Simulation summary

## bare Co(0001), Cl atom (in Cl2Ti; bonded to Ti, and to Co of the surface; one of 2 alike) of the adsorbed product of the step TiCl3* → TiCl2* + Cl* (earlier: TiCl4 dissociates at its bond to Cl), coverage 1.19 per nm²
r2SCAN+rVV10 results
remark: the product may have lower forms
bond length Cl-Ti: 2.29 Å
bond length Cl-Co (to the surface): 2.58 Å
height above the adsorbate-free surface's top heavy atom: 2.7 Å